amorphous HfO2 with 6.7 OH/nm², reaction O-H* + Hf(OiPr)4 → O-Hf(OiPr)3* + iPrOH (Hf(OiPr)4 = tetraisopropoxohafnium) at a full inhibitor layer of aniline (bound by aniline + OH* → C6H6N* + H2O; 4.2 per nm²), less one molecule per cell,, 1.19 nm² supercell by HSE06-D3(BJ)//r²SCAN+rVV10 (remark: not checked against measurements; from a constrained structure, not a true saddle; one patch of a glass that a learned potential made; the true top may be higher) → transition-state energy (relative to the separated reactants) -0.07 eV, shift of the transition-state energy by the inhibitor (inhibited less uninhibited surface, each at its best site) 2.64 eV